First-principles data

Al(CH3)I2(ads) → Al(CH3)I(ads) + I(ads) on Al3Sc(111) with mixed Al/Sc termination | harmonic transition-state theory on optB88-vdW//rev-vdW-DF2 (remark: the same calculation in rev-vdW-DF2 missed its lab check on barriers) | decadic logarithm of the forward rate coefficient in s⁻¹ at 200 °C 12.2 | decadic logarithm of the forward rate coefficient in s⁻¹ at 300 °C 12.3 | decadic logarithm of the forward rate coefficient in s⁻¹ at 400 °C 12.3 | log10 of the reverse reaction rate per site in s⁻¹ at unit coverages and 300 °C 10.9 | log10 of the reactive sticking coefficient at 300 °C 0.0
reaction N(CH3)3* + O* → CH3N(CH2)CH3* + OH* on the Ru(0001) surface | harmonic transition-state theory on rev-vdW-DF2 (remark: this method missed its lab check on barriers) | log10(kf/s⁻¹) at 200 °C, per site at unit coverages -2.3 | log10(kf/s⁻¹) at 300 °C, per site at unit coverages 0.3 | log10(kf/s⁻¹) at 400 °C, per site at unit coverages 2.2 | log10 of the reverse reaction rate per site in s⁻¹ at unit coverages and 300 °C 2.7
the reaction cyclo[CCH(O)CHCH2CHCH]* + O* → cyclo[CCH(O)CHCHCHCH]* + OH* on Ir(211) | harmonic transition-state theory on RPBE//rev-vdW-DF2 | log10(kf/s⁻¹) at 200 °C, per site at unit coverages -0.5 | log10(kf/s⁻¹) at 300 °C, per site at unit coverages 1.9 | log10(kf/s⁻¹) at 400 °C, per site at unit coverages 3.6 | log10 of the reverse reaction rate per site in s⁻¹ at unit coverages and 300 °C -0.7
reaction CH3C(CH3)N* + O* → CH3C(CH2)N* + OH* on the W(110) surface | harmonic transition-state theory on optB88-vdW//rev-vdW-DF2 (remark: the same calculation in rev-vdW-DF2 missed its lab check on barriers) | log10(kf/s⁻¹) at 200 °C, per site at unit coverages -1.3 | log10(kf/s⁻¹) at 300 °C, per site at unit coverages 1.1 | log10(kf/s⁻¹) at 400 °C, per site at unit coverages 2.8 | log10 of the reverse reaction rate per site in s⁻¹ at unit coverages and 300 °C 7.4
cleavage of CH3C(O)CHC(CH2)O* into CH3C(CH)O* and CH2CO* on MnP-type RhSi(011) terminated by Si (axis convention b < a < c) | harmonic transition-state theory on rev-vdW-DF2 (remark: this method missed its lab check on barriers) | decadic logarithm of the forward rate coefficient in s⁻¹ at 200 °C -0.1 | decadic logarithm of the forward rate coefficient in s⁻¹ at 300 °C 2.2 | decadic logarithm of the forward rate coefficient in s⁻¹ at 400 °C 3.7 | log10 of the reverse reaction rate per site in s⁻¹ at unit coverages and 300 °C 5.6
reaction TaH2(Cp)* → TaH(Cp)* + H* on N-terminated ε-TaN(10-11) | harmonic transition-state theory on r2SCAN+rVV10//rev-vdW-DF2 (remark: the same calculation in rev-vdW-DF2 missed its lab check on barriers; the barrier may be too low, as DFT didn't follow the whole path) | decadic logarithm of the forward rate coefficient in s⁻¹ at 200 °C 6.8 | decadic logarithm of the forward rate coefficient in s⁻¹ at 300 °C 7.9 | decadic logarithm of the forward rate coefficient in s⁻¹ at 400 °C 8.8 | log10 of the reverse reaction rate per site in s⁻¹ at unit coverages and 300 °C 7.5
the reaction Ti(NH)I4* → Ti(NH)I3* + I* on N/Ti-terminated TiN(100) | harmonic transition-state theory on RPBE//rev-vdW-DF2 (remark: the barrier may be too low, as DFT didn't follow the whole path) | decadic logarithm of the forward rate coefficient in s⁻¹ at 200 °C 10.5 | decadic logarithm of the forward rate coefficient in s⁻¹ at 300 °C 10.9 | decadic logarithm of the forward rate coefficient in s⁻¹ at 400 °C 11.1 | log10 of the reverse reaction rate per site in s⁻¹ at unit coverages and 300 °C 1.3
the reaction AlH2(N(CH3)3)* → AlH2* + N(CH3)3* on Al-terminated γ-TiAl(110) | harmonic transition-state theory on rev-vdW-DF2 (remark: this method missed its lab check on barriers) | decadic logarithm of the forward rate coefficient in s⁻¹ at 200 °C 7.6 | decadic logarithm of the forward rate coefficient in s⁻¹ at 300 °C 8.6 | decadic logarithm of the forward rate coefficient in s⁻¹ at 400 °C 9.4 | log10 of the reverse reaction rate per site in s⁻¹ at unit coverages and 300 °C 8.4
Cp(ads) + O(ads) → cyclo[CCHCHCHCH](ads) + OH(ads) on the Mo(110) surface | harmonic transition-state theory on rev-vdW-DF2 (remark: this method missed its lab check on barriers) | log10(kf/s⁻¹) at 200 °C, per site at unit coverages -2.2 | log10(kf/s⁻¹) at 300 °C, per site at unit coverages 0.4 | log10(kf/s⁻¹) at 400 °C, per site at unit coverages 2.3 | log10 of the reverse reaction rate per site in s⁻¹ at unit coverages and 300 °C 7.5
breakdown of CHCNH already adsorbed on rhodium (111) into CNH* and CH* | harmonic transition-state theory on optB88-vdW//rev-vdW-DF2 (remark: the same calculation in rev-vdW-DF2 missed its lab check on barriers) | decadic logarithm of the forward rate coefficient in s⁻¹ at 200 °C 5.1 | decadic logarithm of the forward rate coefficient in s⁻¹ at 300 °C 6.6 | decadic logarithm of the forward rate coefficient in s⁻¹ at 400 °C 7.6 | log10 of the reverse reaction rate per site in s⁻¹ at unit coverages and 300 °C 0.4
reaction iPr-amd* → CH3CH(CH2)NC(CH3)NCH(CH3)CH3* + H* on Al/Co-terminated CoAl(110), iPr-amd: N,N'-diisopropylacetamidinate | harmonic transition-state theory on rev-vdW-DF2 (remark: this method missed its lab check on barriers; the program warned about an electronic state) | decadic logarithm of the forward rate coefficient in s⁻¹ at 200 °C 10.4 | decadic logarithm of the forward rate coefficient in s⁻¹ at 300 °C 10.9 | decadic logarithm of the forward rate coefficient in s⁻¹ at 400 °C 11.3 | log10 of the reverse reaction rate per site in s⁻¹ at unit coverages and 300 °C 3.4
the reaction CHCHCHCHCHCHCHCH* → CHCHCHCHCHCHCCH* + H* on Cu(111) | harmonic transition-state theory on optB88-vdW//rev-vdW-DF2 (remark: the same calculation in rev-vdW-DF2 missed its lab check on barriers) | decadic logarithm of the forward rate coefficient in s⁻¹ at 200 °C -1.6 | decadic logarithm of the forward rate coefficient in s⁻¹ at 300 °C 1.1 | decadic logarithm of the forward rate coefficient in s⁻¹ at 400 °C 2.9 | log10 of the reverse reaction rate per site in s⁻¹ at unit coverages and 300 °C 4.7
Co/Si-terminated CoSi2(110): SiH2OC(CH3)(CHC(CH3)(O))* -> SiHOC(CH3)(CHC(CH3)(O))* + H* | harmonic transition-state theory on rev-vdW-DF2 (remark: this method missed its lab check on barriers) | decadic logarithm of the forward rate coefficient in s⁻¹ at 200 °C 11.9 | decadic logarithm of the forward rate coefficient in s⁻¹ at 300 °C 12.2 | decadic logarithm of the forward rate coefficient in s⁻¹ at 400 °C 12.4 | log10 of the reverse reaction rate per site in s⁻¹ at unit coverages and 300 °C 13.1
the reaction AlFI* → AlF* + I* on Al/Rh-terminated RhAl(110) | harmonic transition-state theory on rev-vdW-DF2 (remark: this method missed its lab check on barriers; a pose with a barely broken bond is lower; DFT didn't follow the whole path) | decadic logarithm of the forward rate coefficient in s⁻¹ at 200 °C 12.1 | decadic logarithm of the forward rate coefficient in s⁻¹ at 300 °C 12.1 | decadic logarithm of the forward rate coefficient in s⁻¹ at 400 °C 12.1
the reaction CH3Cl* → CH3* + Cl* on Ni/Si-terminated NiSi(010) (axes b < a < c) | harmonic transition-state theory on RPBE//rev-vdW-DF2 (remark: the reactant is unbound in this method, so this means little) | decadic logarithm of the forward rate coefficient in s⁻¹ at 200 °C 7.1 | decadic logarithm of the forward rate coefficient in s⁻¹ at 300 °C 8.3 | decadic logarithm of the forward rate coefficient in s⁻¹ at 400 °C 9.2
the reaction ZrBr4* → ZrBr3* + Br* on Si-terminated ZrSi2(021) (axes c < a < b) | harmonic transition-state theory on r2SCAN+rVV10//rev-vdW-DF2 (remark: the same calculation in rev-vdW-DF2 missed its lab check on barriers) | decadic logarithm of the forward rate coefficient in s⁻¹ at 200 °C 10.1 | decadic logarithm of the forward rate coefficient in s⁻¹ at 300 °C 10.5 | decadic logarithm of the forward rate coefficient in s⁻¹ at 400 °C 10.8 | log10 of the reverse reaction rate per site in s⁻¹ at unit coverages and 300 °C 2.0 | log10 of the reactive sticking coefficient at 300 °C 0.0